Calculated properties

1. Ga3As2Bi (100) in I-4m2, d_slab = 6.3 Å: PBEsol+D3(BJ) (remark: doubtful: it includes the strain energy of another functional's geometry) specific surface energy 0.83 J m-2
2. vacancy-ordered double perovskite Rb2WCl6 in Fm-3m, (111) surface, 5.7 Å film: r²SCAN+rVV10 (remark: doubtful: it includes the strain energy of another functional's geometry) specific surface energy 0.18 J m-2
3. BaCdPF (100) in P4/nmm, d_slab = 8.6 Å: PBEsol specific surface energy 0.70 J m-2
4. Ga3AlN4 in C2/m, (010) surface, 4.5 Å film: r²SCAN+D4 specific surface energy 2.98 J m-2
5. rhodium dioxide (RhO2) in P42/mnm, (100)-oriented surface, d_slab = 8.9 Å: PBEsol specific surface energy 1.78 J m-2
6. Mg4ZnO5 (001) in Immm, d_slab = 14.8 Å: PBEsol+D3(BJ) specific surface energy 3.06 J m-2
7. C49 titanium disilicide (001) in Cmcm, d_slab = 5.3 Å: SevenNet-0 (machine-learned potential) specific surface energy 1.52 J m-2
8. CoPd2Ni3 in Amm2, (010) surface, 3.7 Å film: WC (remark: doubtful: it includes the strain energy of another functional's geometry) specific surface energy 2.44 J m-2
9. ZrTiSi2 (100) in Pmn21, d_slab = 7.4 Å: PBEsol specific surface energy 2.08 J m-2
10. SrCu2Sb2 (100) in P4/nmm, d_slab = 6.8 Å: r²SCAN (remark: doubtful: it includes the strain energy of another functional's geometry) specific surface energy 0.61 J m-2
11. B11 TiCu (110), d_slab = 8.8 Å: LDA (remark: doubtful: it includes the strain energy of another functional's geometry) specific surface energy 2.13 J m-2
12. Mg2CdZnO4 (11-20) in R3m, d_slab = 6.2 Å: PBE specific surface energy 1.26 J m-2
13. dhcp cobalt (0001) in P63/mmc, d_slab = 9.9 Å: PBE (remark: doubtful: it includes the strain energy of another functional's geometry) specific surface energy 2.14 J m-2 [experiment: Co (phase not stated): mean surface energy 2.282 J/m² (high temperature, printed temperature unit doubtful)]
14. lanthanum tantalate (LaTaO4) in C2/c, (010)-oriented surface, d_slab = 17.1 Å: r²SCAN specific surface energy 1.16 J m-2
15. monoclinic zirconium dioxide (010), d_slab = 7.9 Å: rigid-ion Morse (force field) specific surface energy 3.82 J m-2 [experiment: ZrO2 (monoclinic, P21/c): mean surface energy 3.4 J/m² (surface enthalpy, anhydrous surface, averaged over facets, calorimetry on nanoparticles)]
16. Ga3Al2PAs4 (11-20) in R3m, d_slab = 4.0 Å: SevenNet-l3i5 (machine-learned potential) specific surface energy 0.52 J m-2